DFT results

Compound, Case, Theory, Remark, Result
H-covered Si(111) with one adatom bound to each topmost Si, "etch step (*Si)SiI3 + HF(g) + H2O(g) → *SiH + H2O(g) + SiI3F(g) (HF breaking the last Si-Si back bond, with H2O as the proton's relay), 1.15 nm² cell", RPBE//r2SCAN+rVV10, not checked against measurements, "co-adsorption energy of both molecules before reaction (negative if bound) -0.28 eV; reaction energy (from the separated reactants to the separated products) -1.58 eV; reaction energy (from the separated reactants to the adsorbed products, before desorption) -1.39 eV; desorption energy of both gaseous products -0.20 eV"
α-cristobalite SiO2(101) with 4.9 single silanols per nm², "etch step (*O)3Si(OCH3) + HF(g) + H2O(g) → (*O)3SiF + CH3OH(g) + H2O(g) (HF replacing OCH3, with H2O as the proton's relay), 1.63 nm² cell", rev-vdW-DF2//r2SCAN+rVV10, not checked against measurements, "co-adsorption energy of both molecules before reaction (negative if bound) -1.33 eV; reaction energy (from the separated reactants to the separated products) -0.13 eV; reaction energy (from the separated reactants to the separated products, at the best site found) -0.23 eV; reaction energy (from the separated reactants to the adsorbed products, before desorption) -1.12 eV; desorption energy of both gaseous products 0.99 eV"